Simulation summary

We ran PBEsol ΔSCF on r2SCAN+rVV10 geometries on a Cl atom (in Cl3Si; bonded to Si) of the adsorbed product of the step SiCl4 → SiCl3* + Cl* on clean (110) surface of molybdenum (adsorbed at an areal density of 0.89/nm²) (remark: not checked against measurements; the product may have lower forms; a charge-transfer final state, so the main line may lie higher) and found that its BE(Cl 2p3/2) + Φ(adsorbate-free surface) − BE(Cl 2p3/2, Cl bonded to Si in SiCl4 gas) is -2.72 eV.
When a Cl atom (in Cl4Si2; bonded to Si, and to Ru of the surface; Cl-Si 2.21 Å, Cl-surface Ru 2.53 Å) of reacted Si2Cl6 (split into Cl4Si2 (on O and Ru) and 2 × Cl (on Ru)) on Ru(0001)-(2×2) with 0.25 ML of O in hcp sites (adsorbed at an areal density of 0.99/nm²) is calculated with PBEsol ΔSCF on r2SCAN+rVV10 geometries (remark: not checked against measurements; other products may be lower), the BE(Cl 2p3/2) + Φ(adsorbate-free surface) − BE(Cl 2p3/2, Cl bonded to Si in Si2Cl6 gas) is -2.21 eV.